Simulation summary

crystal & space group & functional & result \\
\hline
triclinic C12H10ClFN2O2 & P-1 & r2SCAN+rVV10 & per-atom electron population of the occupied N(2p) states 3.6; barycentre of the filled part of the N 2p band referenced to the valence band edge Ev -5.05 eV; per-atom electron population of the occupied Cl(3p) states 5.0; barycentre of the filled part of the Cl 3p band referenced to the valence band edge Ev -3.42 eV; per-atom electron population of the occupied F(2p) states 5.3; barycentre of the filled part of the F 2p band referenced to the valence band edge Ev -5.94 eV \\
orthorhombic LaSn5 & Immm & DFT-r2SCAN & per-atom electron population of the occupied Sn(5p) states 2.5; tin 5p band centre (filled states only, Fermi level at zero) -2.93 eV \\
tetragonal SrIrPdGaSn & P4/nmm & DFT-r2SCAN & per-atom electron population of the occupied Ga(4p) states 2.3; gallium 4p band centre (filled states only, Fermi level at zero) -2.91 eV; per-atom electron population of the occupied Sn(5s) states 1.5; tin 5s band centre (filled states only, Fermi level at zero) -7.53 eV; per-atom electron population of the occupied Sn(5p) states 2.8; tin 5p band centre (filled states only, Fermi level at zero) -3.20 eV \\
Y4GeBi2Se & P2/m & r2SCAN+rVV10 & per-atom electron population of the occupied Y(4d) states 2.0; per-atom electron population of the occupied Ge(4s) states 1.4; germanium 4s band centre (filled states only, Fermi level at zero) -8.00 eV; per-atom electron population of the occupied Ge(4p) states 3.3; germanium 4p band centre (filled states only, Fermi level at zero) -1.58 eV; per-atom electron population of the occupied Bi(6s) states 1.6 \\